Calculated properties

Pd₂YLa₂ in P4/mbm, No. 127 by r²SCAN -> electrons per atom (filled shells, Pd 4d) 9.2, band centre from the Fermi level (filled shells, Pd 4d) -3.43 eV
Y8AuAs3Te4 in R-3m by r2SCAN+rVV10 -> formation energy -1.62 eV per atom
MnK₂Cl₂F₂ in I4/mmm, No. 139 by r2SCAN+U -> mean electron effective mass 0.49 electron masses
BaSrMgBi2 in Cmc21 by r2SCAN+rVV10 shifted to the HSE06 gap -> calculated onset above band gap 0.18 eV, onset of direct absorption at 10 per μm 1.88 eV, direct absorption at 589 nm 20 per μm, efficiency of an ideal solar cell 0.5 μm thick by direct absorption 22.8 %
Sn₃Zn₂Sr₃ in Cmcm, No. 63 by r²SCAN -> electrons per atom (filled shells, Zn 3d) 10, band centre from the Fermi level (filled shells, Zn 3d) -7.78 eV, electrons per atom (filled shells, Sn 5s) 1.7, band centre from the Fermi level (filled shells, Sn 5s) -7.58 eV, electrons per atom (filled shells, Sn 5p) 3.9, band centre from the Fermi level (filled shells, Sn 5p) -2.33 eV
OsSbAs in Pmn2₁, No. 31 by r²SCAN -> distance to the next valence band 0.00 eV
VKRb₂I₆ in R3̄, No. 148 by r2SCAN+U+rVV10 -> quadrupole coupling size (K) 1.07 MHz, highest NQR line (K) 0.536 MHz, field gradient Vzz (V) 6.92 ×10²¹ V/m², field gradient's asymmetry (V) 0.00, quadrupole coupling size (V) 8.70 MHz, highest NQR line (V) 1.87 MHz
C₉H₁₉B₁₀N in P1̄, No. 2 by r2SCAN+rVV10 shifted to the HSE06 gap -> onset of direct absorption at 1 per μm 5.19 eV, calculated onset above band gap 0.08 eV, onset of direct absorption at 10 per μm 5.19 eV, direct absorption at 589 nm 0.00 per μm, efficiency of an ideal solar cell 0.5 μm thick by direct absorption 0.0 %